DFT results

Within AM05, a neutral Si vacancy defect in Se3SiY4 in #139 (relative to the pure elements, supercell of 32 atoms) (remark: doubtful: it includes the strain energy of another functional's geometry) is found to have an E_f of 2.5 eV.
The (010) surface of HNiOCl in R3m (8.1 Å film) was studied in DFT (r2SCAN), where its E_vac − E_VBM equals 6.7 eV.
CuGa2Pd3 in #72 was studied in DFT (PBEsol), where its formation energy from the elements equals -0.5 eV/atom.
Within DFT (PBEsol), Br4CaTl2 in #12 is found to have a calculated Eg of 3.1 eV.
Experiment gives undoped CdAs2 (tetragonal, I4122) a band gap of 1.0 eV. Pt substituting for As in CdAs2 in I4122 (1 in 16) was studied in hybrid DFT (HSE06), where its calculated largest energy gap near the Fermi level equals 0.516 eV and its calculated ε(lowest unoccupied) − ε(highest occupied) equals 0.000 eV.
A neutral native Y interstitial in B12BaY in #123 (28-atom supercell) was studied in r2SCAN+rVV10+SOC, where its electronic DOS in a window of about ±0.4 eV centered on the Fermi energy equals 0.140 states/eV per atom.
CoNb2Rh in #123 was studied in PET-OMat-S (machine-learned potential), where its G_VRH equals 49.86 GPa, its Young's modulus (Voigt–Reuss–Hill average) equals 138.0 GPa, its elastic stiffness constant C11 equals 279.1 GPa, its elastic stiffness constant C12 equals 118.8 GPa, its elastic stiffness constant C13 equals 176.5 GPa and its elastic stiffness constant C33 equals 296.1 GPa.
Within DFT (r2SCAN), the (010) surface of Ba2AuN2 in C2/c (4.3 Å film) is found to have a specific surface energy of 0.6 J/m^2.
In5TaTi6 in #65 was studied in PET-OMat-S (machine-learned potential), where its formation energy from the elements equals -0.1 eV/atom.
The (100) surface of palladium(IV) fluoride (PdF4) in #43 (t_film = 6.9 Å) was studied in DFT (r2SCAN) (remark: doubtful: it includes the strain energy of another functional's geometry), where its specific surface energy equals 1.1 J/m^2.
Si incorporated on the As sublattice (site 2 of 3) in Al3As3In4P4 in #8 (substituted fraction x = 1/9) was studied in hybrid DFT (HSE06), where its calculated largest energy gap near the Fermi level equals 1.105 eV and its calculated ε(lowest unoccupied) − ε(highest occupied) equals 0.000 eV.
the orthorhombic barium vanadium trisulfide (110) surface (t_film = 5.7 Å) was studied in DFT (PBEsol), where its electronic DOS in a window of about ±0.2 eV centered on the Fermi energy equals 0.614 states/eV per atom, its near-EF spin polarization equals 78.40 % and its maximum local spin moment equals 0.487 Bohr magnetons.
Within rev-vdW-DF2, LuSb5TeO12 in P1 is found to have a conduction-band effective mass of 1.38 mₑ.
The (100) surface of Cd2ZnSeTe2 in I-4m2 (11.0 Å film) was studied in hybrid DFT (HSE06), where its average nearest-neighbour interatomic distance equals 2.639 Å, its film thickness measured between the outermost atomic centers equals 9.453 Å and its smallest interatomic separation equals 2.593 Å.
Within v2-sregTM, the Ag2CaSn (001) surface in #59 (t_film = 10.6 Å) is found to have a workfunction of 3.4 eV.
Within DFT (r2SCAN), Se substituting for Br (site 1 of 4) in CsTlBr4 in P212121 (6.25% Se) (remark: doubtful) is found to have a total spin moment ms of the cell of 0.333 Bohr magnetons and a maximum local spin moment of 0.178 Bohr magnetons.